Simulation summary

Calculations on Rh₃CaGe₆ in No. 63 with DFT (r2SCAN) yield an interband part of Im ε(ω) at a photon energy of 0.5 eV of 41, an interband part of Im ε(ω) at a photon energy of 0.75 eV of 31, an interband part of Im ε(ω) at a photon energy of 1 eV of 25, an interband part of Im ε(ω) at a photon energy of 1.25 eV of 24, an interband part of Im ε(ω) at a photon energy of 1.5 eV of 22 and an interband part of Im ε(ω) at a photon energy of 2 eV of 18. With DFT (r2SCAN), we obtain for Pt2InAl in P63/mmc an interband part of Im ε(ω) at a photon energy of 3 eV of 15 and an interband part of Im ε(ω) at a photon energy of 5 eV of 8.3. With DFT (r2SCAN), we obtain for NiRhPdGa in F-43m an interband part of Im ε(ω) at a photon energy of 0.5 eV of 47, an interband part of Im ε(ω) at a photon energy of 0.75 eV of 26, an interband part of Im ε(ω) at a photon energy of 1 eV of 28, an interband part of Im ε(ω) at a photon energy of 1.25 eV of 29, an interband part of Im ε(ω) at a photon energy of 1.5 eV of 25 and an interband part of Im ε(ω) at a photon energy of 2 eV of 27. With r2SCAN+rVV10, we obtain for Sb₂Se in No. 12 an interband part of Im ε(ω) at a photon energy of 0.5 eV of 51, an interband part of Im ε(ω) at a photon energy of 0.75 eV of 45, an interband part of Im ε(ω) at a photon energy of 1 eV of 46, an interband part of Im ε(ω) at a photon energy of 1.25 eV of 54, an interband part of Im ε(ω) at a photon energy of 1.5 eV of 34 and an interband part of Im ε(ω) at a photon energy of 2 eV of 28. With DFT (r2SCAN), we obtain for IrLiB in No. 70 an interband part of Im ε(ω) at a photon energy of 0.5 eV of 16, an interband part of Im ε(ω) at a photon energy of 0.75 eV of 14, an interband part of Im ε(ω) at a photon energy of 1 eV of 13, an interband part of Im ε(ω) at a photon energy of 1.25 eV of 18, an interband part of Im ε(ω) at a photon energy of 1.5 eV of 12 and an interband part of Im ε(ω) at a photon energy of 2 eV of 16. Calculations on NiTiZr₂ in No. 99 with DFT (r2SCAN) yield an interband part of Im ε(ω) at a photon energy of 0.5 eV of 86, an interband part of Im ε(ω) at a photon energy of 0.75 eV of 80, an interband part of Im ε(ω) at a photon energy of 1 eV of 62, an interband part of Im ε(ω) at a photon energy of 1.25 eV of 45, an interband part of Im ε(ω) at a photon energy of 1.5 eV of 32 and an interband part of Im ε(ω) at a photon energy of 2 eV of 23. Calculations on Mn₄WNb₅ in No. 123 with DFT (r2SCAN) yield an interband part of Im ε(ω) at a photon energy of 0.5 eV of 27, an interband part of Im ε(ω) at a photon energy of 0.75 eV of 26, an interband part of Im ε(ω) at a photon energy of 1 eV of 33, an interband part of Im ε(ω) at a photon energy of 1.25 eV of 35, an interband part of Im ε(ω) at a photon energy of 1.5 eV of 44 and an interband part of Im ε(ω) at a photon energy of 2 eV of 39. With DFT (r2SCAN), we obtain for Y5Mg2Ni2 in Cmce an interband part of Im ε(ω) at a photon energy of 0.5 eV of 82, an interband part of Im ε(ω) at a photon energy of 0.75 eV of 54, an interband part of Im ε(ω) at a photon energy of 1 eV of 35, an interband part of Im ε(ω) at a photon energy of 1.25 eV of 26, an interband part of Im ε(ω) at a photon energy of 1.5 eV of 23 and an interband part of Im ε(ω) at a photon energy of 2 eV of 17. With DFT (r2SCAN), we obtain for InNbCo₂ in No. 225 an interband part of Im ε(ω) at a photon energy of 0.5 eV of 11, an interband part of Im ε(ω) at a photon energy of 0.75 eV of 13, an interband part of Im ε(ω) at a photon energy of 1 eV of 13, an interband part of Im ε(ω) at a photon energy of 1.25 eV of 11, an interband part of Im ε(ω) at a photon energy of 1.5 eV of 11 and an interband part of Im ε(ω) at a photon energy of 2 eV of 44. Calculations on Sn₃InAu₄Sr₂ in No. 115 with DFT (r2SCAN) yield an interband part of Im ε(ω) at a photon energy of 0.5 eV of 45, an interband part of Im ε(ω) at a photon energy of 0.75 eV of 35, an interband part of Im ε(ω) at a photon energy of 1 eV of 21, an interband part of Im ε(ω) at a photon energy of 1.25 eV of 18, an interband part of Im ε(ω) at a photon energy of 1.5 eV of 18 and an interband part of Im ε(ω) at a photon energy of 2 eV of 16. Calculations on Au₅Pd₅Ca₂ in No. 47 with DFT (r2SCAN) yield an interband part of Im ε(ω) at a photon energy of 0.5 eV of 35, an interband part of Im ε(ω) at a photon energy of 0.75 eV of 23, an interband part of Im ε(ω) at a photon energy of 1 eV of 23, an interband part of Im ε(ω) at a photon energy of 1.25 eV of 25, an interband part of Im ε(ω) at a photon energy of 1.5 eV of 28 and an interband part of Im ε(ω) at a photon energy of 2 eV of 19. Calculations on In₄Ni₂MgCa in No. 38 with DFT (r2SCAN) yield an interband part of Im ε(ω) at a photon energy of 3 eV of 15 and an interband part of Im ε(ω) at a photon energy of 5 eV of 5.6. With DFT (r2SCAN), we obtain for RhRuLaSi₂ in No. 119 an interband part of Im ε(ω) at a photon energy of 3 eV of 10 and an interband part of Im ε(ω) at a photon energy of 5 eV of 9.0. Calculations on Hf2Al3Ge3 in P-4m2 with DFT (r2SCAN) yield an interband part of Im ε(ω) at a photon energy of 3 eV of 26 and an interband part of Im ε(ω) at a photon energy of 5 eV of 12. Calculations on InPd₅ in No. 189 with DFT (r2SCAN) yield an interband part of Im ε(ω) at a photon energy of 0.5 eV of 70, an interband part of Im ε(ω) at a photon energy of 0.75 eV of 52, an interband part of Im ε(ω) at a photon energy of 1 eV of 45, an interband part of Im ε(ω) at a photon energy of 1.25 eV of 36, an interband part of Im ε(ω) at a photon energy of 1.5 eV of 25 and an interband part of Im ε(ω) at a photon energy of 2 eV of 18. With DFT (r2SCAN), we obtain for ZnAg₂Ca₄ in No. 166 an interband part of Im ε(ω) at a photon energy of 0.5 eV of 86, an interband part of Im ε(ω) at a photon energy of 0.75 eV of 68, an interband part of Im ε(ω) at a photon energy of 1 eV of 35, an interband part of Im ε(ω) at a photon energy of 1.25 eV of 18, an interband part of Im ε(ω) at a photon energy of 1.5 eV of 10 and an interband part of Im ε(ω) at a photon energy of 2 eV of 4.1.